Computed values

a-InGaZnO (In:Ga:Zn = 3:2:1), O atom (bonded to 2 In and 1 Ga; 3.22 Å from the defect) at an O vacancy (charge 0; the missing O was bonded to 3 In; nearest metals In at 1.9 Å, In at 1.9 Å, In at 2.5 Å, In at 3.0 Å and Ga at 3.4 Å) | r²SCAN (remark: not checked against measurements; a learned potential made the glass; with the core hole its sign may differ) | initial-state chemical shift of the O 1s binding energy from its mean in the defect-free film 0.28 eV | defect-induced initial-state shift in the O 1s binding energy of the same atom 0.20 eV
non-crystalline Ga-Zn oxide of metal composition Ga:Zn = 2:1, O atom (bonded to 2 Ga and 1 Zn; 3.87 Å from the defect) at interstitial H (charge +1; as a hydroxyl; nearest metals Ga at 2.3 Å, Zn at 2.6 Å, Zn at 2.6 Å, Ga at 3.1 Å and Zn at 3.1 Å) | r²SCAN (remark: not checked against measurements; a learned potential made the glass; without the cell's charged background, about 0.2 eV higher per unit of positive charge; with the core hole its sign may differ) | initial-state chemical shift of the O 1s binding energy from its mean in the defect-free film 0.34 eV | defect-induced initial-state shift in the O 1s binding energy of the same atom 0.35 eV